First-principles data

CaGeO3 perovskite (space group Pnma), P substituting for O (4-fold site), 1 in 24 by r2SCAN+D3(BJ)-ATM -> total magnetization of the cell 1 μB, largest atomic spin magnetic moment 0.419 μB
Hg$_7$MnS$_8$ (space group Fmm2), close dopant pair by DFT (PBEsol) -> total magnetization of the cell 9.926 μB, largest atomic spin magnetic moment 4.066 μB, defect pairing energy (negative when pairing is favourable) 0.047 eV
ordered Mg$_{0.4}$Cd$_{0.2}$Zn$_{0.4}$O (space group Imm2), Zn-site Mn (site 1 of 2), 1/10 substitution by r2SCAN meta-GGA -> total magnetization of the cell 5 μB, largest atomic spin magnetic moment 4.151 μB
LiNbO3-type TiZnO$_3$ (space group R3c), Zn-site Mo, 1/8 substitution by r2SCAN meta-GGA -> total magnetization of the cell 2 μB
Cu3N (space group Pm-3m), Cr substituting for Cu, 8.33% Cr by r2SCAN meta-GGA -> total magnetization of the cell 4.952 μB
double perovskite La$_2$MgGeO$_6$, La-site Na, 1/8 substitution by OFR2 -> total magnetization of the cell 1.96 μB, largest atomic spin magnetic moment 0.118 μB
SnSSe (space group I212121), As substituting for Se, 25% As by r2SCAN meta-GGA -> total magnetization of the cell 1 μB, largest atomic spin magnetic moment 0.526 μB
scheelite-type MoBaO$_4$, Mo-site Sb, 1/8 substitution by DFT (PBEsol) -> total magnetization of the cell 1 μB, largest atomic spin magnetic moment 0.157 μB
ordered Mg$_{0.4}$Cd$_{0.6}$S$_{0.2}$Se$_{0.8}$ (space group Imm2), neutral Cd vacancy (next to 1 S and 3 Se), 30-atom supercell by DFT (PBEsol) (remark: doubtful: it relaxed to a cell whose proportions differ from the given one's by over 8%) -> total magnetization of the cell 0.098 μB, largest atomic spin magnetic moment 0.034 μB
La$_2$Se$_2$HF (space group P$\bar{6}$m2), La-site Ti (next to 3 H), 1/8 substitution by r2SCAN meta-GGA -> total magnetization of the cell 1 μB
InScFr$_2$Cl$_6$ (space group Fm$\bar{3}$m), neutral Cl vacancy, 30-atom supercell by DFT (PBEsol) -> total magnetization of the cell 1.001 μB, largest atomic spin magnetic moment 0.192 μB
CuLi$_5$O$_4$ (space group C2/m), Cu-site Cd, 1/7 substitution by BEEF-vdW -> total magnetization of the cell 0.999 μB, largest atomic spin magnetic moment 0.165 μB
anatase TiO$_2$ (space group I4$_1$/amd), Ti-site Rh, 1/10 substitution by r2SCAN meta-GGA -> total magnetization of the cell 1 μB
Al$_3$Ga$_2$In$_2$P$_7$ (space group R3m), neutral P vacancy (site 4 of 7), 42-atom supercell by DFT (PBEsol) (remark: doubtful) -> total magnetization of the cell 0.333 μB, largest atomic spin magnetic moment 0.030 μB
TaVO$_4$ (space group P2/c), neutral O vacancy (next to 1 Ta and 2 V), 24-atom supercell by r2SCAN+D3(BJ)-ATM -> total magnetization of the cell 8 μB, largest atomic spin magnetic moment 1.657 μB
Ag$_2$O$_3$ (space group Fdd2), Ag-site Pd, 1/12 substitution by SOGGA -> total magnetization of the cell 1 μB, largest atomic spin magnetic moment 0.417 μB